DFT (r2SCAN) run on orthorhombic LaPdZn [No. 62] finished: rigidity modulus = 14.3 GPa, Young's modulus (Y) = 40.4 GPa, Poisson ratio = 0.41, density ρ = 7.99 g/cc, bulk modulus under hydrostatic loading = 75.6 GPa, universal anisotropy index (5G_V/GR + KV/KR − 6) = 1.8
DFT (r2SCAN) run on monoclinic Zr2V4Al3N3 [No. 15] finished: rigidity modulus = 125 GPa, Young's modulus (Y) = 298 GPa, Poisson ratio = 0.19, density ρ = 5.48 g/cc, bulk modulus under hydrostatic loading = 160 GPa, universal anisotropy index (5G_V/GR + KV/KR − 6) = 0.05
DFT (r2SCAN) run on orthorhombic Tb2SnS5 [No. 55] finished: rigidity modulus = 48.5 GPa, Young's modulus (Y) = 122 GPa, Poisson ratio = 0.26, density ρ = 5.91 g/cc, bulk modulus under hydrostatic loading = 84.5 GPa, universal anisotropy index (5G_V/GR + KV/KR − 6) = 0.10; vs experimental value: density = 6.002 g/cm³ (orthorhombic, from X-ray cell)
DFT (r2SCAN) run on LaGaAl2 [Cmcm] finished: rigidity modulus = 43.1 GPa, Young's modulus (Y) = 106 GPa, Poisson ratio = 0.23, density ρ = 4.93 g/cc, bulk modulus under hydrostatic loading = 66.0 GPa, universal anisotropy index (5G_V/GR + KV/KR − 6) = 0.84
DFT (r2SCAN) run on SrAu2Zn9 [I41/amd] finished: rigidity modulus = 40.5 GPa, Young's modulus (Y) = 106 GPa, Poisson ratio = 0.30, density ρ = 8.86 g/cc, bulk modulus under hydrostatic loading = 89.3 GPa, universal anisotropy index (5G_V/GR + KV/KR − 6) = 0.38
DFT (r2SCAN) run on cubic Y6Pt13Al4 [No. 229] finished: rigidity modulus = 62.8 GPa, Young's modulus (Y) = 166 GPa, Poisson ratio = 0.32, density ρ = 12.4 g/cc, bulk modulus under hydrostatic loading = 157 GPa, universal anisotropy index (5G_V/GR + KV/KR − 6) = 0.37
DFT (r2SCAN) run on 312 MAX phase Zr3SnC2 finished: rigidity modulus = 108 GPa, Young's modulus (Y) = 263 GPa, Poisson ratio = 0.22, density ρ = 7.02 g/cc, bulk modulus under hydrostatic loading = 158 GPa, universal anisotropy index (5G_V/GR + KV/KR − 6) = 0.01
DFT (r2SCAN) run on cubic LaYNi4 [No. 216] finished: rigidity modulus = 40.2 GPa, Young's modulus (Y) = 108 GPa, Poisson ratio = 0.35, density ρ = 8.17 g/cc, bulk modulus under hydrostatic loading = 117 GPa, universal anisotropy index (5G_V/GR + KV/KR − 6) = 0.21